DFT results

With r2SCAN+U, we obtain for CuSc2NpO8 [C2/m, monoclinic] (remark: Its Cu is formally divalent, but has no moment here. Opposed spins weren't tried, and may lie lower and have a far wider gap, so this state and its values may be false) a size of the Sc NMR quadrupolar coupling C_Q of 15.0 MHz and a highest nuclear quadrupole resonance frequency of scandium of 3.21 MHz.

With r2SCAN, we obtain for Y4PdSe3 [Cmmm, orthorhombic] a volume-specific absorption cross-section σ_abs/V of a small sphere in H₂O (400–700 nm) of 23 μm²/μm³ and a volume-specific absorption cross-section σ_abs/V of a small sphere in H₂O (700–1350 nm) of 14 μm²/μm³.

With r2SCAN+rVV10, we obtain for CsTlRe2O8 [P-3m1, trigonal] a per-atom electron population of the occupied Re(5d) states of 3.9, a VBM-referenced center of mass of the occupied Re 5d partial DOS of -4.49 eV, a per-atom electron population of the occupied O(2p) states of 4.7 and a VBM-referenced center of mass of the occupied O 2p partial DOS of -2.36 eV.

With r2SCAN, we obtain for BaLaCuSi3 [Fmmm, orthorhombic] a mean atoms-in-molecules (AIM) charge on Ba of 1.18 e, a mean atoms-in-molecules (AIM) charge on La of 1.50 e, a mean atoms-in-molecules (AIM) charge on Cu of -0.53 e and a mean atoms-in-molecules (AIM) charge on Si of -0.72 e.

With r2SCAN, we obtain for Y2Pd7Al12 [P-6] an Y-4d N(E_F) per eV per Y atom of 0.46, a Pd-4d N(E_F) per eV per Pd atom of 0.11 and an Al-3p N(E_F) per eV per Al atom of 0.17.

With r2SCAN+U shifted to the HSE06 gap, we obtain for ZnMnCr2O6 [R3, rhombohedral] a direct absorption onset at α = 1 μm⁻¹ of 2.91 eV, a calculated onset–gap separation (E_onset − E_gap) of 0.12 eV, a direct absorption onset at α = 10 μm⁻¹ of 2.97 eV, a direct-transition absorption coefficient α(589 nm) of 0.00 per μm and an ideal PCE at 0.5 μm absorber thickness (direct transitions only) of 5.4 %.

Calculations on ZrIr2Si2 [P4/nmm] with r2SCAN yield a per-atom electron population of the occupied Zr(4d) states of 3.0, a Zr 4d-band center vs. E_F (occupied states) of -2.45 eV, a per-atom electron population of the occupied Ir(5d) states of 8.1, an Ir 5d-band center vs. E_F (occupied states) of -3.78 eV, a per-atom electron population of the occupied Si(3p) states of 2.8 and a Si 3p-band center vs. E_F (occupied states) of -4.63 eV.

With r2SCAN+rVV10, we obtain for Pd2Te3 [R-3m, rhombohedral] an unscreened Drude plasma energy of 6.58 eV, a smallest principal Drude plasma energy ħω_p of 6.19 eV, a first (lowest) plasmon energy of 17.74 eV, a −ε′/ε″ (633 nm) of 1.5, an opaque-surface solar absorptance α_sol of 20 % and a T_lum (film thickness 10 nm) of 26 %.

Calculations on C11H24N2O4 [P1, triclinic] with r2SCAN+rVV10 yield a per-atom electron population of the occupied N(2p) states of 3.9 and a VBM-referenced center of mass of the occupied N 2p partial DOS of -6.67 eV.

Calculations on C4H12F6N10Si [P-1, triclinic] with r2SCAN+rVV10 yield a per-atom electron population of the occupied H(1s) states of 0.4, a VBM-referenced center of mass of the occupied H 1s partial DOS of -8.47 eV, a per-atom electron population of the occupied F(2p) states of 5.6 and a VBM-referenced center of mass of the occupied F 2p partial DOS of -5.01 eV.

With r2SCAN+rVV10, we obtain for Cs2Ac2US6 [C2/m, monoclinic] an effective mass of holes in the b direction of 5.0 m_e and an effective hole mass parallel to a of 6.4 m_e.

With r2SCAN+rVV10, we obtain for C16H19IO3S [P-1, triclinic] a ΔE_f of -0.19 eV/atom.

With r2SCAN, we obtain for TiRuRh2 [P4/mmm, tetragonal] a mean interband ε″ (800–2500 nm) of 47.

With r2SCAN+rVV10, we obtain for C8H4CaO4 [P2_1/c, monoclinic] a m_e* of 8.20 m_e.

With r2SCAN+rVV10, we obtain for RbTlAg2Cl4 [I222, orthorhombic] a m_e* of 1.10 m_e.

With HSE06, we obtain for Be2SeS [I-42d, tetragonal] a calculated lowest direct bandgap of 3.69 eV and a calculated band gap in the presence of spin-orbit coupling of 3.61 eV.

Calculations on Y3MgAgAu2Ga2 [Amm2, orthorhombic] with r2SCAN yield a mean atoms-in-molecules (AIM) charge on Y of 1.71 e, a mean atoms-in-molecules (AIM) charge on Mg of 1.42 e, a mean atoms-in-molecules (AIM) charge on Ag of -1.52 e, a mean atoms-in-molecules (AIM) charge on Au of -2.10 e and a mean atoms-in-molecules (AIM) charge on Ga of -0.42 e.

With r2SCAN+rVV10, we obtain for K2RhBr5 [Cmcm, orthorhombic] a mean atomic volume of 31.4 Å³/atom.

With r2SCAN, we obtain for Ca3Ag2Si4O14 [C2/c, monoclinic] an electron DOS mass m_de of 9.1 m_e, an effective density of states in the conduction band at 300 K of 6.9e+20 cm⁻³, an energy separation to the next conduction band of 0.00 eV, an effective hole mass of 12 m_e, a DOS effective mass m*_DOS (holes) of 9.6 m_e and an effective DOS N_v (T = 300 K) of 7.4e+20 cm⁻³.

With r2SCAN, we obtain for URuH6 [R-3m, rhombohedral] an abs(m_spin) on U (SOC) of 1.70 μB and a net spin moment with SOC of 1.91 μB per formula unit.

With r2SCAN, we obtain for La2Au4AlGe3 [P-4m2, tetragonal] an unscreened Drude plasma energy of 4.44 eV, a smallest principal Drude plasma energy ħω_p of 3.54 eV, a first (lowest) plasmon energy of 13.06 eV, an opaque-surface solar absorptance α_sol of 44 %, a T_lum (film thickness 10 nm) of 23 % and a width of the energy range where the principal components of Re ε differ in sign of 0.00 eV.

Calculations on RbCmPo2 [R-3m, rhombohedral] with HSE06 yield a calculated lowest direct bandgap of 1.75 eV.

Calculations on NiRuPt6 [C2/m, monoclinic] with r2SCAN yield a mean atoms-in-molecules (AIM) charge on Ni of 0.53 e, a mean atoms-in-molecules (AIM) charge on Ru of 0.57 e and a mean atoms-in-molecules (AIM) charge on Pt of -0.18 e.

With r2SCAN, we obtain for CaAu3Sn [P4/nmm] a density of electronic states at ε_F of 0.43 per eV per atom.

Calculations on NaTlIn2Br8 [R32] with r2SCAN+rVV10 yield a zz component of the Na electric-field-gradient tensor in its principal axis system of -0.39 ×10²¹ V/m², a η_Q(Na) of 0.00, a size of the Na NMR quadrupolar coupling C_Q of 0.976 MHz, a highest nuclear quadrupole resonance frequency of sodium of 0.488 MHz, a zz component of the Tl electric-field-gradient tensor in its principal axis system of -1.49 ×10²¹ V/m² and a η_Q(Tl) of 0.00.

Calculations on Ba2NpAmO6 [Fm-3m] with r2SCAN yield a mean atomic volume of 17.2 Å³/atom.

With r2SCAN, we obtain for C15 HfFe2 a modulus of elasticity in shear of 96.4 GPa, an elastic modulus of 239 GPa, a Poisson ratio (ν) of 0.24, a density of 11.1 g/cm³, a bulk modulus (K) of 154 GPa and an elastic anisotropy (universal index) of 0.12.

With r2SCAN+rVV10, we obtain for Rb2Mg3SiAs4 [C222, orthorhombic] a stiffness coefficient c11 of 73.4 GPa, a stiffness coefficient c12 of 12.2 GPa, a stiffness coefficient c13 of 18.5 GPa, a stiffness coefficient c22 of 38.4 GPa, a stiffness coefficient c23 of 10.7 GPa and a stiffness coefficient c33 of 70.6 GPa.

With r2SCAN+U, we obtain for NiTi2O5 [Cmcm, orthorhombic] a first-order pressure coefficient of the electronic gap of -0.3 meV/GPa, a calculated volumetric deformation potential of the energy gap of 0.06 eV, a calculated V(∂E_g^dir/∂V) of 0.06 eV, a logarithmic volume derivative of the magnetic moment of -0.01 and a bulk modulus (K) of 183 GPa.

Calculations on CaRh2B2 [Fddd, orthorhombic] with r2SCAN yield a mean interband ε″ (800–2500 nm) of 25.

With r2SCAN, we obtain for V4SnC2Se [P-6m2, hexagonal] a N(E_F) including spin-orbit coupling of 0.53 per eV per atom.

Calculations on KNb3O6(TeO3)2 [Pbcm, orthorhombic] with r2SCAN yield an electron DOS mass m_de of 3.9 m_e, an effective density of states in the conduction band at 300 K of 1.9e+20 cm⁻³, an energy separation to the next conduction band of 0.00 eV, an effective hole mass of 5.1 m_e, a DOS effective mass m*_DOS (holes) of 8.2 m_e and an effective DOS N_v (T = 300 K) of 5.8e+20 cm⁻³.